DFT results

## intermetallic CaCoSn$_3$ (I4mm, #107)
DFT (r2SCAN) results
bandwidth of hyperbolic dispersion: 0.00 eV
mean imaginary dielectric constant ε₂ due to interband transitions at wavelengths of 800 to 2500 nm: 35